Calculated properties

| Compound | Space group | Method | Remark | Largest imaginary phonon frequency [1/cm] | Largest phonon frequency in the Brillouin zone [1/cm] | Maximum ω$_{LO}$(Γ) [1/cm] |
|---|---|---|---|---|---|---|
| Ti3TeS8 | R-3m | r²SCAN+rVV10 | has imaginary modes | -62 | 376 | 374 |